Formula; Space group; Theory; Result
AgVTe₄; C2/m, monoclinic; r²SCAN+rVV10; "Ag–Te nearest-neighbor distance 2.70 angstrom; V–Te nearest-neighbor distance 2.74 angstrom"
Ag4Ga3Al; C2/m; DFT (r2SCAN); ΔHf 0.0 eV/atom
C16H18Cl2N4; P-1; r²SCAN+rVV10; "C–H nearest-neighbor distance 1.08 angstrom; C–N nearest-neighbor distance 1.32 angstrom; closest C–C contact distance 1.39 angstrom; C–Cl nearest-neighbor distance 1.74 angstrom"
Cs₃KAu₂Bi₂; Pm, monoclinic; r²SCAN+rVV10; "effective electron mass in the b direction 0.29 m₀; me* (2° from [101]) 0.34 m₀; me* (6° from [101̄]) 0.37 m₀"